First-principles data

monoclinic CoCrS$_2$Br$_2$ (space group P2$_1$/m, No. 11), sheet, 2 layers thick / vdW-DF / E$_{vac}$ − E$_{CBM}$ 5.6 eV
WAlN2 (space group P3m1), (11-20) surface, 4.5 Å film / DFT-r2SCAN / E$_{vac}$ − E$_{CBM}$ 3.3 eV
triclinic LaSeO$_3$F(010) slab (space group P$\bar{1}$, No. 2), t$_{film}$ = 13.4 Å / DFT (LDA) / E$_{vac}$ − E$_{CBM}$ 1.6 eV
monoclinic CsAlSe$_2$(001) slab (space group C2/c, No. 15), t$_{film}$ = 11.1 Å / DFT-r2SCAN / E$_{vac}$ − E$_{CBM}$ 2.3 eV
cubic AgAt (silver astatide) (space group F$\bar{4}$3m, No. 216), (110) surface plane, t$_{film}$ = 9.4 Å / WC / E$_{vac}$ − E$_{CBM}$ 4.1 eV
trigonal Ca$_3$N$_2$ (calcium nitride) (space group P$\bar{3}$m1, No. 164), (10$\bar{1}$1) surface plane, t$_{film}$ = 8.9 Å / DFT-r2SCAN / E$_{vac}$ − E$_{CBM}$ 1.4 eV
tetragonal LiSrBi(100) slab (space group P4/nmm, No. 129), t$_{film}$ = 9.6 Å / DFT-HSE06 / E$_{vac}$ − E$_{CBM}$ 2.7 eV
KNaMoO2F4 (space group P4/nmm), (100) surface, 12.0 Å film / HISS (remark: doubtful: the cells may differ in a second way, such as a distortion that only some of them made, so their differences needn't come from the stated change) / E$_{vac}$ − E$_{CBM}$ 3.5 eV
tetragonal BaMg$_2$As$_2$(100) slab (space group I4/mmm, No. 139), t$_{film}$ = 4.3 Å / DFT-HSE06 / E$_{vac}$ − E$_{CBM}$ 2.3 eV
ordered HfS$_{1.5}$Se$_{0.5}$, sheet / DFT-r2SCAN / E$_{vac}$ − E$_{CBM}$ 5.1 eV
hexagonal AcAt$_3$(0001) slab (space group P6$_3$/m, No. 176), t$_{film}$ = 9.8 Å / DFT-r2SCAN / E$_{vac}$ − E$_{CBM}$ 2.7 eV
rhombohedral ZnSiO$_3$ (zinc metasilicate) (space group R3m, No. 160), (11$\bar{2}$0) surface plane, t$_{film}$ = 11.0 Å / sX-LDA / E$_{vac}$ − E$_{CBM}$ 3.9 eV
rhombohedral Mg$_2$SeI$_2$ (space group R$\bar{3}$m, No. 166), sheet, 2 layers thick / optB88-vdW / E$_{vac}$ − E$_{CBM}$ 3.5 eV
orthorhombic GaAl$_2$As$_3$(100) slab (space group Pmn2$_1$, No. 31), t$_{film}$ = 12.1 Å / DFT-r2SCAN / E$_{vac}$ − E$_{CBM}$ 4.1 eV
rhombohedral indium oxide(0001) slab, t$_{film}$ = 9.7 Å / WC / E$_{vac}$ − E$_{CBM}$ 5.6 eV [expt.: In2O3 (Ia-3): electron affinity 4.5 eV]
orthorhombic TaWO$_4$(100) slab (space group Pmn2$_1$, No. 31), t$_{film}$ = 5.5 Å / DFT-HSE06 / E$_{vac}$ − E$_{CBM}$ 3.5 eV
monoclinic InSb$_3$STe$_5$ (space group Cm, No. 8), sheet, 2 layers thick / HSE06+D3 (remark: doubtful) / E$_{vac}$ − E$_{CBM}$ 4.6 eV
monoclinic La$_2$ZnPtO$_6$(010) slab (space group P2$_1$/c, No. 14), t$_{film}$ = 11.4 Å / rMS-RPBEl / E$_{vac}$ − E$_{CBM}$ 4.2 eV
orthorhombic SnGe$_2$Se$_2$Te(110) slab (space group Cmc2$_1$, No. 36), t$_{film}$ = 17.1 Å / DFT-HSE06 / E$_{vac}$ − E$_{CBM}$ 3.5 eV
monoclinic ordered Ga$_{0.5}$Al$_{0.5}$BP$_2$(010) slab (space group Cm, No. 8), t$_{film}$ = 8.7 Å / vdW-DF-cx / E$_{vac}$ − E$_{CBM}$ 4.8 eV
orthorhombic calcium titanate(001) slab (space group Pnma, No. 62), t$_{film}$ = 10.7 Å / DFT (LDA) / E$_{vac}$ − E$_{CBM}$ 3.9 eV
TlCdSb, (010) film, thickness ~10 Å, In replacing the outermost Tl atoms / DFT-r2SCAN / E$_{vac}$ − E$_{CBM}$ 3.9 eV
trigonal B$_3$P$_2$As(11$\bar{2}$0) slab (space group P3m1, No. 156), t$_{film}$ = 9.8 Å / DFT (LDA) / E$_{vac}$ − E$_{CBM}$ 5.2 eV
orthorhombic CuBiSF$_2$(100) slab (space group Cmcm, No. 63), t$_{film}$ = 7.7 Å / DFT-HSE06 / E$_{vac}$ − E$_{CBM}$ 3.0 eV